Relaxed structures from a DFT study of the aqueous cleavage of the Si-Si bond of Si(OH)3-SiF3 (a cluster model of silicon) by OH⁻; 3 further explicit waters

They can include metastable forms and fragments. Learned potentials proposed many of the starting structures.

The reactants' complex (3 F, 10 H, 7 O and 2 Si atoms, charge -1, singlet), relaxed in B3LYP-D4 in a continuum of water:
22
pbc="F F F"
O 0.19 -0.995 0.171
Si 0.297 0.431 0.854
O 1.803 0.953 1.257
O -0.575 0.668 2.229
Si -0.542 1.945 -0.736
F 0.242 1.922 -2.151
F -0.547 3.515 -0.349
F -2.079 1.671 -1.164
O -3.1 -0.303 1.932
O 3.625 0.367 -0.675
O -2.269 -1.915 -0.106
O 1.923 -1.466 -1.76
H 4.413 -0.09 -0.346
H 2.523 0.764 0.599
H -1.509 0.329 2.209
H -2.913 -0.937 1.192
H 3.098 -0.329 -1.148
H -3.415 -0.853 2.666
H -1.318 -1.587 -0.057
H -2.596 -1.621 -0.969
H 1.218 -1.311 -1.058
H 1.53 -1.158 -2.59

The products' complex (3 F, 10 H, 7 O and 2 Si atoms, charge -1, singlet), relaxed in B3LYP-D4 in a continuum of water:
22
pbc="F F F"
O -1.631 0.443 2.809
Si -0.67 0.689 1.47
O -0.076 2.228 1.702
O -1.437 0.5 0.095
Si 2.575 0.401 -1.132
F 1.987 1.721 -0.467
F 3.356 -0.4 -0.004
F 1.362 -0.499 -1.615
O 0.621 -0.314 1.686
O -1.642 -1.859 -0.975
O -0.858 1.924 -2.048
O 0.408 -2.792 0.532
H -2.522 0.819 2.766
H 0.531 2.543 1.017
H 0.555 -1.225 1.309
H 0.062 -3.47 1.132
H -1.399 -1.763 -1.908
H -1.577 -0.924 -0.581
H -1.669 2.406 -2.263
H -1.082 1.4 -1.219
H -0.353 -2.56 -0.064
H 3.456 0.733 -2.241

An intermediate (3 F, 10 H, 7 O and 2 Si atoms, charge -1, singlet), relaxed in B3LYP-D4 in a continuum of water:
22
pbc="F F F"
O 1.484 1.084 0.982
Si 1.463 -0.55 1.052
O 2.167 -0.852 2.501
O 2.338 -1.288 -0.105
Si -1.522 2.746 -1.193
F -1.81 2.588 0.482
F -2.302 1.288 -1.599
F 0.036 2.046 -1.116
O -1.201 -1.284 -1.59
O -0.073 -1.119 0.949
O 1.329 -1.254 -2.597
O -2.012 0.332 2.054
H -1.619 -0.405 -1.662
H 2.312 -1.774 2.759
H 0.973 1.499 0.258
H 0.366 -1.227 -2.356
H -0.848 -1.301 -0.671
H -0.789 -0.603 1.418
H 1.506 -0.407 -3.034
H 1.999 -1.276 -1.043
H -1.971 1.166 1.541
H -1.827 0.591 2.97

An intermediate (3 F, 10 H, 7 O and 2 Si atoms, charge -1, singlet), relaxed in B3LYP-D4 in a continuum of water:
22
pbc="F F F"
O 0.941 0.79 0.746
Si 0.556 -0.863 0.665
O 1.63 -2.017 1.266
O -0.75 -1.393 -0.293
Si 1.865 -0.943 -1.386
F 2.045 -2.415 -2.08
F 1.353 -0.066 -2.67
F 3.426 -0.459 -1.294
O -0.396 -0.72 2.131
O -2.539 1.026 1.551
O -2.087 0.953 -1.307
O 0.164 2.612 -1.176
H 0.615 1.233 1.548
H 1.501 -2.262 2.196
H -1.558 -1.597 0.206
H -0.764 -1.547 2.475
H -2.462 1.068 0.574
H -1.815 0.415 1.818
H -1.35 1.603 -1.359
H -1.63 0.103 -1.142
H 0.53 1.982 -0.511
H 0.724 2.498 -1.959

An intermediate (3 F, 10 H, 7 O and 2 Si atoms, charge -1, singlet), relaxed in B3LYP-D4 in a continuum of water:
22
pbc="F F F"
O 2.235 0.837 -1.465
Si 1.956 0.417 0.026
O 3.102 0.858 1.144
O 1.837 -1.222 0.201
Si -1.221 -1.494 2.353
F 0.342 -2.158 2.387
F -0.709 0.067 2.796
F -1.662 -1.984 3.888
O 0.298 0.772 -3.112
O -2.565 -1.236 -0.735
O -1.374 0.998 -1.268
O 0.503 1.114 0.522
H 1.129 0.811 -2.486
H 3.31 1.802 1.204
H 1.458 -1.585 1.022
H 0.341 1.564 -3.67
H -3.532 -1.154 -0.689
H -2.279 -1.424 0.198
H -1.873 0.12 -1.106
H -0.758 0.9 -2.124
H 0.167 0.911 1.416
H -0.707 1.088 -0.504

An intermediate (3 F, 10 H, 7 O and 2 Si atoms, charge -1, singlet), relaxed in B3LYP-D4 in a continuum of water:
22
pbc="F F F"
O -0.066 1.531 -1.832
Si 0.354 0.036 -1.205
O 1.244 -0.067 0.174
O -0.211 -1.356 -1.945
Si 2.326 -0.004 -2.546
F 3.268 -1.326 -2.399
F 2.152 0.087 -4.165
F 3.404 1.19 -2.272
O -1.333 0.082 -0.193
O -1.392 -1.886 1.557
O -1.171 1.875 1.729
O 0.2 -0.133 2.536
H -0.925 1.907 -1.586
H 0.844 -0.095 1.118
H -1.103 -1.665 -1.723
H -1.466 -0.729 0.391
H -0.76 -1.287 2.094
H -2.211 -1.938 2.072
H -1.98 1.976 2.252
H -1.377 0.848 0.463
H 0.819 -0.203 3.276
H -0.616 1.159 2.205
